Calculated properties

transition-state theory on rev-vdW-DF2//r2SCAN+rVV10 run on Cu2O(100) surface bearing 5.6 bridging OH groups per nm², representing the native oxide of copper, MoCl5 adsorbed on a full inhibitor layer of bis(dimethylamino)dimethylsilane (bound by SiMe2(NMe2)2 + H* → SiC4H12N* + C2H7N; 1.4 per nm²), less one molecule per cell,, 1.43 nm² supercell, gas pressure 10 Pa (remark: not checked against measurements; with estimated vibrations) finished: log10 of the equilibrium fractional coverage by the intact molecule, ignoring reactions (400 °C) = 0.0
transition-state theory on rev-vdW-DF2//r2SCAN+rVV10 run on OH-terminated amorphous Al2O3 (7.2 OH nm⁻²), MoCl5 adsorbed on a full inhibitor layer of CF3COOH (bound by CF3COOH + OH* → C2O2F3* + H2O; 3.6 per nm²), 1.11 nm² supercell, gas pressure 10 Pa (remark: not checked against measurements; one patch of a glass that a learned potential made; the slab has a lower form; with estimated vibrations) finished: log10 of the equilibrium fractional coverage by the intact molecule, ignoring reactions (400 °C) = -11.8
transition-state theory on optB88-vdW//r2SCAN+rVV10 run on Mo (110), bare, benzaldehyde adsorbed, 1.12 nm² supercell, gas pressure 10 Pa (remark: not checked against measurements) finished: log10 of the equilibrium fractional coverage by the intact molecule, ignoring reactions (250 °C) = 0.0
transition-state theory on rev-vdW-DF2//r2SCAN+rVV10 run on Ru (0001), bare, tricarbonyl(trimethylenemethane)ruthenium adsorbed on a full inhibitor layer of butylphosphonic acid (bound by BuPO3H2 → PC4H10O3* + ½ H2; 5.7 per nm²), less one molecule per cell,, 1.57 nm² supercell, gas pressure 10 Pa (remark: not checked against measurements; the reference layer relaxed to a lower form; with estimated vibrations) finished: log10 of the equilibrium fractional coverage by the intact molecule, ignoring reactions (250 °C) = -11.0